Computed values

compound & system & theory & zero-point correction to the reaction energy (from the separated reactants to the product) [eV] \\
\hline
pristine GaAs(110) & etch step *AsH + HBr(g) → Br (on 1 Ga) + *AsH-H (HBr splitting its H-Br bond; once the site has reacted with 1 HBr), in-plane cell area of 1.35 nm² & r2SCAN+rVV10 & 0.05 \\